Simulation summary

Task: estimate the r2SCAN result for an O atom (bonded to 3 Ga; 3.67 Å from the defect) at an O vacancy holding one H (charge -1; as H on metal; the missing O was bonded to 1 In, 2 Ga and 1 Zn; nearest metals Ga at 1.8 Å, Ga at 2.1 Å, In at 2.3 Å, Zn at 2.4 Å and In at 3.7 Å) in amorphous InGaZnO4 (remark: not checked against measurements; a learned potential made the glass; metals trap two of the electrons, and in HSE06 such forms are almost never as stable as charge +1; without the cell's charged background, about 0.2 eV higher per unit of positive charge; with the core hole its sign may differ).
Answer: initial-state O 1s binding-energy shift (relative to its element's mean in the defect-free film) 0.38 eV and initial-state O 1s binding-energy shift (relative to the same atom without the defect) -0.08 eV

Q: What does transition-state theory on ωB97M-V//r2SCAN+rVV10 give for tetrakis(dimethylamido)titanium adsorbed on methylated amorphous SiO2 (a model of SiOCH), with 2.8 Si-CH3 and 1.4 OH per nm² (1.45 nm² cell, gas at 10 Pa) (remark: not checked against measurements; one patch of a glass that a learned potential made; the slab may have a lower form)?
A: The log10 of the equilibrium fractional coverage by the intact molecule, ignoring reactions (250 °C) is -7.0.

Q: What does RPBE//rev-vdW-DF2 give for CO2(a) → CO(a) + O(a) on the Si-terminated (112) face of the tetragonal polymorph of MoSi2 (remark: not checked against measurements)?
A: The reaction energy (each species adsorbed separately) is 0.04 eV.

Task: estimate the r2SCAN result for an interstitial O2 molecule in 1:2:1 amorphous In-Ga-Zn oxide (ratio In:Ga:Zn) (charge -1, as a superoxide ion, with O bonded to Ga at 2.14 Å, In at 2.39 Å, and O bonded to Ga at 2.23 Å) (remark: a learned potential made the glass).
Answer: O-O bond length 1.314 Å, highest harmonic wavenumber of the defect's atoms, with the host held 1212 cm-1 and mean Bader charge of that O -0.39 e

Task: estimate the transition-state theory on rev-vdW-DF2//r2SCAN+rVV10 result for the reaction MoO2Cl2 → MoO2Cl* + Cl* at a full inhibitor layer of aniline (bound by aniline → C6H6N* + ½ H2; 2.6 per nm²), less one molecule per cell, on Mo(110) (clean surface) (supercell area 1.54 nm², p_gas = 10 Pa) (remark: not checked against measurements; the product can fall back, so it assumes a further step that takes 1 s; with estimated vibrations).
Answer: log10 of the net rate per site in s⁻¹, ignoring competing reactions (250 °C) -0.8, log10 of the net rate per site in s⁻¹, ignoring competing reactions (400 °C) -0.6 and log10 of the net rate per site in s⁻¹, ignoring competing reactions (550 °C) -0.5

Task: estimate the ωB97M-V/SMD//B3LYP-D4 with 12 explicit outer waters and a learned potential's vibrations result for the aqueous conversion of [Cu(C2H7O7P2)(H2O)4]⁺ (octahedral, doublet, ligand bound by 1 alcohol OH and 1 phosphoryl O, protonated at coordinated alcohol O and phosphoryl O ×3) to [Cu(C2H7O7P2)(H2O)4]⁺ (square pyramidal, doublet, ligand bound by 1 phosphoryl O, protonated at alcohol O and phosphoryl O ×3) (ligand, in any protonation state: 1-hydroxyethane-1,1-diphosphonate) (remark: not checked against measurements; unsure by about 10 kJ/mol; a structure keeps a stray imaginary mode).
Answer: standard Gibbs energy change at 25 °C 13.0 kJ/mol

Q: What does LAK + Landauer transport give for the Ta-terminated rock-salt TaN(111) / CsCl-type RuAl(110) junction (listed from the bottom up, matched at 12:8 surface cells, strained by up to 2.2%, each crystal's close-packed rows turned from the last one's by 8°) (remark: the same calculation in r2SCAN missed its lab check on sharp joins of pure metals; an idealized interface; may not be converged)?
A: The specific resistance is 2.92 fΩ m², the mean electron reflection probability (incident from the lower TaN) is 83.3 %, the mean electron reflection probability (incident from the upper RuAl) is 79.4 % and the Landauer conductance per area is 0.2782 ×10¹⁵ S/m².

Task: estimate the ωB97M-V/SMD//B3LYP-D4 result for the aqueous cleavage of the Si-Si bond of SiH-Si at a corner of a ten-atom cage cut from silicon and capped with H, as on a (111) face (a cluster model of silicon) by F⁻ (3 extra explicit H2O, [etchant] = 1 M, associative pathway) (remark: this method missed its lab check; no saddle was found, so a constrained structure stands in for it).
Answer: Gibbs energy of the second transition state relative to the separated reactants (Si-Si breaks, 25 °C) 100.7 kJ/mol and Gibbs energy of the third transition state relative to the separated reactants (Si-O forms, 25 °C) 100.7 kJ/mol

Task: estimate the RPBE//r2SCAN+rVV10 result for the removal of one surface atom as AlBr(g) on initially clean Al(110) after adsorption of 17.8 Br atoms per nm² (in-plane supercell area: 0.90 nm2) (remark: not checked against measurements; a rebuilt layer, which a real surface needn't reach; an upper bound).
Answer: removal energy (at the easiest site found, with any ligands taken from the surface) -1.76 eV

Q: What does HSE06 on r2SCAN geometries give for an O atom (bonded to 3 In and 1 Zn at 2.00 to 2.41 Å) in amorphous multicomponent oxide with In, Ga and Zn cations in a mole ratio of 4:1:1 (pristine structure from quench run 3) (remark: such values missed their lab check; a learned potential made the glass)?
A: The quadrupole coupling C_Q of ¹⁷O is -1.00 MHz.

Q: What does ωB97M-V//ωB97X-D3(BJ) give for the vapor-phase conversion of MoO2Cl2 and AlH3 into MoH(O)2Cl and AlH2Cl by exchange of ligands (remark: not checked against measurements)?
A: The reaction enthalpy at 298 K is -42.7 kJ/mol, the Gibbs energy of reaction at 100 °C and 1 bar is -51.2 kJ/mol, the Gibbs energy of reaction at 200 °C and 1 bar is -53.5 kJ/mol, the Gibbs energy of reaction at 300 °C and 1 bar is -55.7 kJ/mol and the Gibbs energy of reaction at 400 °C and 1 bar is -58.0 kJ/mol.

Task: estimate the ωB97M-V//r2SCAN+rVV10 result for the reaction HfCl4 → HfCl3* + Cl* on (0001) facet of hexagonal La2O3 bearing 10.0 hydroxyl (OH) groups per square nanometer (1.20 nm² periodic slab model) (remark: r2SCAN+rVV10 missed its lab check on barriers; other bonds change too; the slab has a lower form; the surface has many forms, and lower ones may exist).
Answer: transition-state energy (relative to the separated reactants) -3.27 eV

Task: estimate the B3LYP-D4/C-PCM result for TS2 for Si–O bond cleavage in Si(OH)F2-OSiH3 (SiO2 cluster model) by aqueous NH2O⁻ (3 further explicit waters, etchant at 1 mol/L, associative path; at this point: Si-O forms).
Answer: Si-O distance (bond to the leaving group) 1.695 Å, magnitude of the imaginary frequency 102 cm-1, Si-O distance (forming bond) 2.489 Å and angle between the forming bond and the bond to the leaving group 178 degrees

Task: estimate the r2SCAN+rVV10 result for monolayer WS2 with an adsorbed Ta_5 cluster (lowest-energy structure found, unreacted with the surface) (remark: this method missed its lab check).
Answer: binding energy per atom against isolated adatoms (positive if bound) 2.91 eV, energy per atom relative to the bulk metal 3.05 eV and binding energy per atom against free atoms (positive if bound) 5.26 eV

Q: What does r2SCAN+rVV10 give for a vacuum-separated ZrO2 (-111) slab containing 8 cation layers and constructed from the monoclinic structure (space group P21/c) (in-plane cell optimized, areas taken as A0 (as cut), no surface passivation) (remark: not checked against measurements)?
A: The lower principal in-plane strain from the bulk's lattice (positive if tensile) is -0.96 %, the higher principal in-plane strain from the bulk's lattice (positive if tensile) is -0.21 % and the energy gained by relaxing the in-plane lattice is 3.2 meV per cation.

Q: What does HSE06 (relaxed in HSE06) give for a single Cl-for-O substitution in an amorphous oxide with cation composition In:Ga:Zn = 3:1:1 (3-fold O site, pre-defect distances 1.85/1.95 Å to Ga and 2.16 Å to In) (remark: a learned potential made the glass; not checked against measurements; one site in one model)?
A: The reaction energy of filling the O vacancy (negative if favourable) (from ½Cl2, charge 0 when empty and +1 when filled, Fermi level at the conduction band minimum) is -2.79 eV and the reaction energy of filling the O vacancy (negative if favourable) (from ½Cl2, charge +2 when empty and +1 when filled, Fermi level at the conduction band minimum) is -0.46 eV.

Task: estimate the r2SCAN result for V_O near the interface of m-HfO2 (001) over amorphous SiO2 (0.6 Å into the amorphous SiO2 from interface 1, total charge +1, reaction: H in the O vacancy → the vacancy + H on a nearby anion) (remark: one path at one site in one model; not checked against measurements).
Answer: forward barrier 2.22 eV, reverse barrier 0.83 eV and reaction energy (final less initial state) 1.40 eV

Task: estimate the DD-PBE0 on HSE06 geometries result for a Ga_{Ti} center in rutile (TiO2) (charge 0, spin 1/2, about C1 symmetry, nucleus: Ti with 6 O at 1.81 to 2.14 Å, 2.14 Å from the atom with the most spin).
Answer: isotropic ⁴⁷Ti hyperfine coupling a 2.55 MHz, axial ⁴⁷Ti hyperfine coupling b (A∥ = a + 2b) -0.17 MHz, quadrupole coupling eQVzz/h of ⁴⁷Ti -20.4 MHz and net spin on the atom (in its Voronoi cell) -0.017 electrons

Task: estimate the LAK on r2SCAN geometries result for 3C-SiC (F-43m) with Te on 6.25% of the Si sites (3.0×10²¹ cm⁻³) (periodic array of neutral dopants, at the undoped r2SCAN lattice, no spin-orbit coupling) (remark: the same calculation in HSE06 missed its lab check).
Answer: computed change in the band gap (undoped host with as many electrons in jellium) -0.204 eV, optical effective mass (undoped host with as many electrons in jellium) 0.457 m_e and unscreened plasma energy (undoped host with as many electrons in jellium) 4.27 eV

Task: estimate the HSE06 result for cubic HgY in Pm-3m (relaxed using the r2SCAN functional).
Answer: product ρλ of resistivity and mean free path (constant mean free path) 12.5 ×10⁻¹⁶ Ω m²

Q: What does DLPNO-CCSD(T)/CBS//B3LYP-D4 plus ωB97M-V/SMD solvation give for the cleavage of the Si–Si bond in the Si cluster model SiH2(OH)-SiH3 by HF in water (with 3 extra explicit water molecules and 1 M etchant, via an associative route other than the lowest route identified) (remark: this method missed its lab check)?
A: The Gibbs energy barrier at 25 °C (largest rise from the reactants or any minimum reached first) is 93.8 kJ/mol.

Task: estimate the r2SCAN+rVV10 result for the band of the bend of GeH bonded to two Si (mixed with the bend of H bonded to Ge and Si; the higher in wavenumber of 2 such; one mode per cell) at the reacting site after the step H* + H* → H2(g) (with both atoms from the first of two neighbouring top atoms that aren't dimerised (SiH-H and GeH-H); each site atom also has an outer H) on H-covered Si(001)-2×1 (2.4 nm² cell) (remark: not checked against measurements; this method's intensities are noisy on Si and Ge, and weak ones by twofold or more; the product may have lower forms).
Answer: infrared intensity (per cell, field normal to the surface) 0.1 km/mol

Task: estimate the r2SCAN result for a Ta_{Au} center in cubic Au in Fm-3m (remark: the same calculation in PBEsol missed its lab check).
Answer: relaxation volume 0.3 Å³, slope of the formation energy with tensile biaxial strain in the (111) plane -2 meV/% and slope of the formation energy with tensile strain under uniaxial stress along [100] 0 meV/%

Q: What does r2SCAN+rVV10 give for the reaction O-H* + MoCp2H2 → O-MoH(C5H5)2* + H2 (MoCp2H2 = bis(cyclopentadienyl)dihydridomolybdenum) on OH-terminated amorphous Al2O3 (7.2 OH nm⁻²) (1.11 nm² periodic slab model) (remark: not checked against measurements; one patch of a glass that a learned potential made; the slab has a lower form)?
A: The reaction energy (from the separated reactants to the separated products) is -0.11 eV.